Calculated properties

Task: estimate the DFT (r2SCAN) result for SrAgAu (space group Pnma, orthorhombic).
Answer: Im ε_inter at ħω = 0.5 eV 46, Im ε_inter at ħω = 0.75 eV 37, Im ε_inter at ħω = 1 eV 20, Im ε_inter at ħω = 1.25 eV 14, Im ε_inter at ħω = 1.5 eV 14 and Im ε_inter at ħω = 2 eV 19

Task: estimate the DFT (r2SCAN) result for La3Pd2Sn4 (space group C2/m).
Answer: Im ε_inter at ħω = 3 eV 12 and Im ε_inter at ħω = 5 eV 9.0

Task: estimate the DFT (r2SCAN) result for SrPd9Ga3 (space group C2/m).
Answer: Im ε_inter at ħω = 0.5 eV 74, Im ε_inter at ħω = 0.75 eV 42, Im ε_inter at ħω = 1 eV 30, Im ε_inter at ħω = 1.25 eV 27, Im ε_inter at ħω = 1.5 eV 25 and Im ε_inter at ħω = 2 eV 18

Q: What does DFT (r2SCAN) give for SrPd3Al2 (space group Cmcm)?
A: The Im ε_inter at ħω = 3 eV is 7.0 and the Im ε_inter at ħω = 5 eV is 4.7.

Task: estimate the DFT (r2SCAN) result for Y2CuIn8 (space group P4/mmm, tetragonal).
Answer: Im ε_inter at ħω = 0.5 eV 112, Im ε_inter at ħω = 0.75 eV 67, Im ε_inter at ħω = 1 eV 44, Im ε_inter at ħω = 1.25 eV 34, Im ε_inter at ħω = 1.5 eV 34 and Im ε_inter at ħω = 2 eV 27

Q: What does DFT (r2SCAN) give for V8C2N (space group C2/m, monoclinic)?
A: The Im ε_inter at ħω = 3 eV is 20 and the Im ε_inter at ħω = 5 eV is 8.5.

Task: estimate the DFT (r2SCAN) result for CaRhAl11 (space group C2/m, monoclinic).
Answer: Im ε_inter at ħω = 0.5 eV 146, Im ε_inter at ħω = 0.75 eV 97, Im ε_inter at ħω = 1 eV 65, Im ε_inter at ħω = 1.25 eV 51, Im ε_inter at ħω = 1.5 eV 42 and Im ε_inter at ħω = 2 eV 30

Task: estimate the r2SCAN+rVV10 result for Ba2AgGaN (space group P2_1/m, monoclinic).
Answer: Im ε_inter at ħω = 0.5 eV 37, Im ε_inter at ħω = 0.75 eV 23, Im ε_inter at ħω = 1 eV 13, Im ε_inter at ħω = 1.25 eV 8.0, Im ε_inter at ħω = 1.5 eV 6.4 and Im ε_inter at ħω = 2 eV 5.5

Q: What does DFT (r2SCAN) give for La3HfN4 (space group Cmmm, orthorhombic)?
A: The Im ε_inter at ħω = 3 eV is 4.0 and the Im ε_inter at ħω = 5 eV is 5.4.

Q: What does DFT (r2SCAN) give for HfZr2Sb2 (space group P4/mbm, tetragonal)?
A: The Im ε_inter at ħω = 0.5 eV is 54, the Im ε_inter at ħω = 0.75 eV is 46, the Im ε_inter at ħω = 1 eV is 36, the Im ε_inter at ħω = 1.25 eV is 32, the Im ε_inter at ħω = 1.5 eV is 26 and the Im ε_inter at ħω = 2 eV is 18.

Q: What does DFT (r2SCAN) give for TiNi6Al (space group P4/mmm, tetragonal)?
A: The Im ε_inter at ħω = 3 eV is 16 and the Im ε_inter at ħω = 5 eV is 8.1.

Task: estimate the DFT (r2SCAN) result for Ir5ZnGa4 (space group P4/mmm).
Answer: Im ε_inter at ħω = 0.5 eV 30, Im ε_inter at ħω = 0.75 eV 17, Im ε_inter at ħω = 1 eV 22, Im ε_inter at ħω = 1.25 eV 22, Im ε_inter at ħω = 1.5 eV 20 and Im ε_inter at ħω = 2 eV 16

Q: What does DFT (r2SCAN) give for Ac3V2N6 (space group I4/mmm, tetragonal)?
A: The Im ε_inter at ħω = 3 eV is 10 and the Im ε_inter at ħω = 5 eV is 5.8.

Q: What does DFT (r2SCAN) give for BaPb (space group Cmcm, orthorhombic)?
A: The Im ε_inter at ħω = 0.5 eV is 18, the Im ε_inter at ħω = 0.75 eV is 6.7, the Im ε_inter at ħω = 1 eV is 4.9, the Im ε_inter at ħω = 1.25 eV is 5.2, the Im ε_inter at ħω = 1.5 eV is 15 and the Im ε_inter at ħω = 2 eV is 16.

Task: estimate the DFT (r2SCAN) result for Ba3Ni(CN)3 (space group P6_3/m, hexagonal).
Answer: Im ε_inter at ħω = 0.5 eV 1.3, Im ε_inter at ħω = 0.75 eV 0.80, Im ε_inter at ħω = 1 eV 2.9, Im ε_inter at ħω = 1.25 eV 14, Im ε_inter at ħω = 1.5 eV 16 and Im ε_inter at ħω = 2 eV 7.9

Q: What does DFT (r2SCAN) give for La3AgZn3 (space group Imm2, orthorhombic)?
A: The Im ε_inter at ħω = 0.5 eV is 96, the Im ε_inter at ħω = 0.75 eV is 65, the Im ε_inter at ħω = 1 eV is 51, the Im ε_inter at ħω = 1.25 eV is 36, the Im ε_inter at ħω = 1.5 eV is 28 and the Im ε_inter at ħω = 2 eV is 16.

Task: estimate the DFT (r2SCAN) result for Y2Ga2Sn (space group Cmmm, orthorhombic).
Answer: Im ε_inter at ħω = 0.5 eV 41, Im ε_inter at ħω = 0.75 eV 33, Im ε_inter at ħω = 1 eV 33, Im ε_inter at ħω = 1.25 eV 35, Im ε_inter at ħω = 1.5 eV 30 and Im ε_inter at ħω = 2 eV 19

Q: What does DFT (r2SCAN) give for Y2Rh3PtIn2 (space group P3m1)?
A: The Im ε_inter at ħω = 0.5 eV is 76, the Im ε_inter at ħω = 0.75 eV is 53, the Im ε_inter at ħω = 1 eV is 34, the Im ε_inter at ħω = 1.25 eV is 34, the Im ε_inter at ħω = 1.5 eV is 28 and the Im ε_inter at ħω = 2 eV is 19.

Q: What does DFT (r2SCAN) give for VNi2Pt (space group I4/mmm, tetragonal)?
A: The Im ε_inter at ħω = 3 eV is 19 and the Im ε_inter at ħω = 5 eV is 6.0.

Task: estimate the DFT (r2SCAN) result for La2Pt6GaSi (space group Pmmn, orthorhombic).
Answer: Im ε_inter at ħω = 3 eV 11 and Im ε_inter at ħω = 5 eV 7.3

Q: What does DFT (r2SCAN) give for LaAu4Zn9 (space group I4/mcm, tetragonal)?
A: The Im ε_inter at ħω = 3 eV is 15 and the Im ε_inter at ħω = 5 eV is 5.0.

Q: What does DFT (r2SCAN) give for HfCu5Zn7 (space group Imm2)?
A: The Im ε_inter at ħω = 3 eV is 11 and the Im ε_inter at ħω = 5 eV is 7.1.

Task: estimate the DFT (r2SCAN) result for InGa2Sn2 (space group P4/mbm, tetragonal).
Answer: Im ε_inter at ħω = 3 eV 7.8 and Im ε_inter at ħω = 5 eV 1.7

Q: What does DFT (r2SCAN) give for Zr3Au4Zn4 (space group Immm, orthorhombic)?
A: The Im ε_inter at ħω = 0.5 eV is 83, the Im ε_inter at ħω = 0.75 eV is 53, the Im ε_inter at ħω = 1 eV is 38, the Im ε_inter at ħω = 1.25 eV is 25, the Im ε_inter at ħω = 1.5 eV is 24 and the Im ε_inter at ħω = 2 eV is 20.

Task: estimate the DFT (r2SCAN) result for Nb4FeP (space group P4/mcc, tetragonal).
Answer: Im ε_inter at ħω = 0.5 eV 93, Im ε_inter at ħω = 0.75 eV 58, Im ε_inter at ħω = 1 eV 48, Im ε_inter at ħω = 1.25 eV 43, Im ε_inter at ħω = 1.5 eV 36 and Im ε_inter at ħω = 2 eV 31

Q: What does DFT (r2SCAN) give for TaNi5Zn2 (space group I4/mmm, tetragonal)?
A: The Im ε_inter at ħω = 3 eV is 18 and the Im ε_inter at ħω = 5 eV is 8.0.

Task: estimate the DFT (r2SCAN) result for VMnFeRu (space group F-43m, cubic).
Answer: Im ε_inter at ħω = 0.5 eV 71, Im ε_inter at ħω = 0.75 eV 62, Im ε_inter at ħω = 1 eV 67, Im ε_inter at ħω = 1.25 eV 50, Im ε_inter at ħω = 1.5 eV 49 and Im ε_inter at ħω = 2 eV 36

Q: What does DFT (r2SCAN) give for BaAuZnGe2 (space group I-4m2, tetragonal)?
A: The Im ε_inter at ħω = 3 eV is 16 and the Im ε_inter at ħω = 5 eV is 6.4.

Q: What does DFT (r2SCAN) give for SrAg2Sn2 (space group I4/mmm, tetragonal)?
A: The Im ε_inter at ħω = 3 eV is 11 and the Im ε_inter at ħω = 5 eV is 5.5.

Q: What does DFT (r2SCAN) give for orthorhombic platinum monogermanide?
A: The Im ε_inter at ħω = 0.5 eV is 30, the Im ε_inter at ħω = 0.75 eV is 39, the Im ε_inter at ħω = 1 eV is 25, the Im ε_inter at ħω = 1.25 eV is 18, the Im ε_inter at ħω = 1.5 eV is 18 and the Im ε_inter at ħω = 2 eV is 18.

Q: What does DFT (r2SCAN) give for La3Pt2In3 (space group P-62m)?
A: The Im ε_inter at ħω = 3 eV is 11 and the Im ε_inter at ħω = 5 eV is 7.2.

Task: estimate the DFT (r2SCAN) result for Y2Co3Ge (space group P63/mmc).
Answer: Im ε_inter at ħω = 0.5 eV 31, Im ε_inter at ħω = 0.75 eV 38, Im ε_inter at ħω = 1 eV 35, Im ε_inter at ħω = 1.25 eV 33, Im ε_inter at ħω = 1.5 eV 32 and Im ε_inter at ħω = 2 eV 24